According to ωB97M-V//ωB97X-D3(BJ), the gas-phase dissociative electron attachment e⁻ + Mo(NtBu)2Me2 → Mo(NtBu)Me2 + NtBu⁻ (remark: not checked against measurements; the double hybrid and the other functionals disagree) has a thermochemical threshold at 0 K of 4.65 eV.
At the PBE0-D3(BJ)//ωB97X-D3(BJ) level, the gas-phase DEA reaction SiHFClI + e⁻ → SiHFCl⁻ + I (remark: not checked against measurements) shows a thermochemical threshold at 0 K of 1.27 eV.
At the ωB97M-V//ωB97X-D3(BJ) level, the gas-phase dissociative electron attachment e⁻ + Si(NMe2)2 → Si(NMe2) + NMe2⁻ (remark: not checked against measurements) shows a thermochemical threshold at 0 K of 3.13 eV.
According to r2SCAN-D4//ωB97X-D3(BJ), the gas-phase dissociative ionization e⁻ + SbCl2(OMe) → SbCl(OMe)⁺ + Cl + 2 e⁻ (remark: not checked against measurements) has a thermochemical threshold at 0 K of 11.17 eV.
According to CCSD(T)//ωB97X-D3(BJ), the gas-phase dissociative ionization e⁻ + Ru(dmpd) → Ru⁺ + dmpd + 2 e⁻ (dmpd: 2,4-dimethylpentadienyl) (remark: not checked against measurements; a large triples correction; an atom's spin-orbit lowering may be too small) has a thermochemical threshold at 0 K of 10.46 eV.
At the ωB97M-V//ωB97X-D3(BJ) level, the gas-phase EI fragmentation pathway FeF2(CO) + e⁻ → [FeF2]⁺ + CO + 2e⁻ (remark: not checked against measurements) shows a thermochemical threshold at 0 K of 11.38 eV.
According to B2GP-PLYP-D3(BJ)//ωB97X-D3(BJ), the gas-phase dissociative electron attachment e⁻ + InMe2(SH) → InMe(SH)⁻ + CH3 (remark: not checked against measurements) has a thermochemical threshold at 0 K of 0.70 eV.
At the PBE0-D3(BJ)//ωB97X-D3(BJ) level, ReOF3⁺ formation from gas-phase ReO2F3 (e⁻ + ReO2F3 → ReOF3⁺ + O + 2e⁻) (remark: not checked against measurements) shows a thermochemical threshold at 0 K of 15.22 eV.
At the r2SCAN-D4//ωB97X-D3(BJ) level, gas-phase OH⁺ formation via e⁻ + TaF(OH) → TaF + OH⁺ + 2e⁻ (remark: not checked against measurements; a ground state's spin is unsure) shows a thermochemical threshold at 0 K of 18.81 eV.
At the ωB97M-V//ωB97X-D3(BJ) level, electron-impact ion-pair formation from gas-phase As(O)H2 giving rearranged As(O)H⁺ and H⁻ (remark: not checked against measurements) shows a thermochemical threshold at 0 K of 8.92 eV.
According to ωB97M-V//ωB97X-D3(BJ), the gas-phase dissociative electron attachment e⁻ + Si(O)Me2 → SiMe2 + O⁻ (remark: not checked against measurements) has a thermochemical threshold at 0 K of 5.06 eV.
At the B2GP-PLYP-D3(BJ)//ωB97X-D3(BJ) level, the gas-phase dissociative ionization e⁻ + NiCl2(C2H4) → NiCl2 + C2H4⁺ + 2 e⁻ (remark: not checked against measurements) shows a thermochemical threshold at 0 K of 10.89 eV.